Formula  Symmetry  Case  Method  N↑ − N↓ summed over all Mn atoms [electrons]  N↑ − N↓ summed over all O atoms [electrons]  N↑ − N↓ summed over all Zr atoms [electrons]
monoclinic zirconia  P2$_1$/c, No. 14  Mn substituting for Zr (Mn$_\text{Zr}$), charge -2, spin 5/2, about C1 symmetry  r²SCAN on HSE06 geometries  4.61  0.32  0.07